| formula | system | method | remark | result |
|---|---|---|---|---|
| unpassivated clean AlAs(110) surface | reaction P (adatom) + As (top layer) → P (top layer) + As (adatom) (an adatom's exchange into the top layer), 1.36 nm² cell | transition-state theory on rev-vdW-DF2//r2SCAN+rVV10 | not checked against measurements; a lower path may exist | log10 of the rate constant of crossing the barrier in s⁻¹ (400 °C) 7.2; log10 of the rate constant of crossing the barrier in s⁻¹ (550 °C) 8.2; log10 of the rate constant of crossing the barrier in s⁻¹ (700 °C) 8.9 |
| H-covered Si(001)-2×1 | reaction H* + H* → H2(g) (recombinative desorption) at facing atoms of two dimer rows (Ge-H and Ge-H), 2.36 nm² cell | transition-state theory on HSE06-D3(BJ)//r2SCAN+rVV10 with a ωB97M-V cluster correction | r2SCAN+rVV10 missed its lab check on barriers; the path was followed in a higher electronic state | log10 of the rate constant of crossing the barrier in s⁻¹ (400 °C) -5.8; log10 of the rate constant of crossing the barrier in s⁻¹ (600 °C) -1.4; log10 of the rate constant of crossing the barrier in s⁻¹ (800 °C) 1.4; log10 of the rate constant of crossing the barrier in s⁻¹ (1000 °C) 3.3 |
| Si(111) with one Cl bonded to every outermost Si atom | etch step (*Si)3SiCl + H2O(g) + H2O(g) → (*Si)3Si(OH) + HCl(g) + H2O(g) (H2O replacing Cl, with a second H2O as the proton's relay), 1.15 nm² cell | transition-state theory on r2SCAN+rVV10 | this method missed its lab check on barriers | log10 of the rate constant of crossing the barrier in s⁻¹ (from the adsorbed state, 25 °C) -5.0; log10 of the rate constant of crossing the barrier in s⁻¹ (from the adsorbed state, 250 °C) 1.4; log10 of the rate constant of crossing the barrier in s⁻¹ (from the adsorbed state, 600 °C) 4.7 |
| unpassivated Mo(110) surface | reaction OMe* → H2C=O* + H* (ligand's decomposition on a metal; following MeOH → OMe* + H), 1.12 nm² cell | transition-state theory on rev-vdW-DF2//r2SCAN+rVV10 | - | log10 of the rate constant of crossing the barrier in s⁻¹ (100 °C) 3.1; log10 of the rate constant of crossing the barrier in s⁻¹ (200 °C) 5.1; log10 of the rate constant of crossing the barrier in s⁻¹ (300 °C) 6.5; log10 of the rate constant of crossing the barrier in s⁻¹ (400 °C) 7.4 |
| otherwise clean GaN(10-10), with one Al atom in the nearest like top site that isn't bonded to the site | reaction CH3* + H* → CH4(g) (recombinative desorption) at two bonded surface atoms (Ga-CH3 and N-H), 1.32 nm² cell | transition-state theory on HSE06-D3(BJ)//r2SCAN+rVV10 | r2SCAN+rVV10 missed its lab check on barriers | log10 of the rate constant of crossing the barrier in s⁻¹ (700 °C) 1.1; log10 of the rate constant of crossing the barrier in s⁻¹ (900 °C) 3.2; log10 of the rate constant of crossing the barrier in s⁻¹ (1100 °C) 4.7 |
| silanol-terminated SiO$_2$(101) in the α-cristobalite structure, α$_{OH}$ = 4.9 OH/nm² (single silanols only) | reaction O-Si(nPr)(OMe)2* + H2O + H2O → O-Si(nPr)(OH)(OMe)* + MeOH + H2O (co-reactant's ligand exchange; following O-H* + Si(nPr)(OMe)3 → O-Si(nPr)(OMe)2* + MeOH; the grafted Si is bonded to one O of the surface), 1.63 nm² cell | transition-state theory on r2SCAN+rVV10 | this method missed its lab check on barriers | log10 of the rate constant of crossing the barrier in s⁻¹ (from the adsorbed state, 100 °C) -5.9; log10 of the rate constant of crossing the barrier in s⁻¹ (from the adsorbed state, 200 °C) -2.2; log10 of the rate constant of crossing the barrier in s⁻¹ (from the adsorbed state, 300 °C) 0.1; log10 of the rate constant of crossing the barrier in s⁻¹ (from the adsorbed state, 400 °C) 1.8 |
| otherwise H-terminated GaN(0001) under +3.0% in-plane strain | reaction NH2* + H* → NH3(g) (recombinative desorption) at two neighbouring top atoms (Ga-NH2 and Ga-H), H on three top atoms in four, 1.11 nm² cell | transition-state theory on RPBE//r2SCAN+rVV10 | r2SCAN+rVV10 missed its lab check on barriers; the products lie above the transition state | log10 of the rate constant of crossing the barrier in s⁻¹ (700 °C) 6.8; log10 of the rate constant of crossing the barrier in s⁻¹ (900 °C) 7.8; log10 of the rate constant of crossing the barrier in s⁻¹ (1100 °C) 8.5 |
| unpassivated Ru(0001) surface | reaction Cl* + H* → HCl (ligand's removal by adsorbed hydrogen; following HCl → Cl* + H*), 1.01 nm² cell | transition-state theory on rev-vdW-DF2//r2SCAN+rVV10 | not checked against measurements; the products lie above the transition state | log10 of the rate constant of crossing the barrier in s⁻¹ (100 °C) -12.5; log10 of the rate constant of crossing the barrier in s⁻¹ (200 °C) -6.7; log10 of the rate constant of crossing the barrier in s⁻¹ (300 °C) -2.9; log10 of the rate constant of crossing the barrier in s⁻¹ (400 °C) -0.3 |
| otherwise H-covered Si(001)-2×1, with one As atom just under the site | reaction Ge2H6(g) → GeH3* + GeH3* (dissociative adsorption) at the two atoms of one dimer (bare Si and bare Si), 2.36 nm² cell | transition-state theory on HSE06-D3(BJ)//r2SCAN+rVV10 | r2SCAN+rVV10 missed its lab check on barriers | log10 of the rate constant of crossing the barrier in s⁻¹ (from the adsorbed state, 800 °C) 8.9; log10 of the rate constant of crossing the barrier in s⁻¹ (from the adsorbed state, 1000 °C) 9.5 |
| otherwise bare Ge(001)-(2×1) | reaction C(CH3)3* → H* + CH2C(CH3)2(g) (β-hydride elimination; the group's β H atom goes to a surface Ge atom that is two bonds from its site) at the two atoms of one dimer (Ge-C(CH3)3 and Ge-H), 2.56 nm² cell | transition-state theory on rev-vdW-DF2//r2SCAN+rVV10 | not checked against measurements | log10 of the rate constant of crossing the barrier in s⁻¹ (300 °C) -1.3; log10 of the rate constant of crossing the barrier in s⁻¹ (400 °C) 0.9; log10 of the rate constant of crossing the barrier in s⁻¹ (500 °C) 2.5 |
| pristine monoclinic ZrO$_2$(-111) | ligand transfer O* + SOCl2 → O-SOCl* + Cl*, which hands Cl to a top Zr atom (originally bonded to 6 O), 1.33 nm² cell | transition-state theory on rev-vdW-DF2//r2SCAN+rVV10 | not checked against measurements; the ligand ends on another atom | log10 of the rate constant of crossing the barrier in s⁻¹ (from the adsorbed state, 150 °C) 11.6; log10 of the rate constant of crossing the barrier in s⁻¹ (from the adsorbed state, 250 °C) 11.8; log10 of the rate constant of crossing the barrier in s⁻¹ (from the adsorbed state, 350 °C) 11.9 |
| otherwise clean Si(001)-2×1, with one C atom just under the site | reaction SiH3* → SiH2* + H* (decomposition of an adsorbed fragment; the group's H moves to a surface Si atom that is three or more bonds from its site, and its Si atom bonds to a surface Si atom that is two bonds from its site) at the two atoms of one dimer (Si-SiH3 and Si-H), 2.36 nm² cell | transition-state theory on RPBE//r2SCAN+rVV10 | r2SCAN+rVV10 missed its lab check on barriers; a state with two lone dangling bonds may have a lower, spin-polarized form; the path was followed in a higher electronic state | log10 of the rate constant of crossing the barrier in s⁻¹ (400 °C) 4.1; log10 of the rate constant of crossing the barrier in s⁻¹ (600 °C) 5.9; log10 of the rate constant of crossing the barrier in s⁻¹ (800 °C) 7.0; log10 of the rate constant of crossing the barrier in s⁻¹ (1000 °C) 7.8 |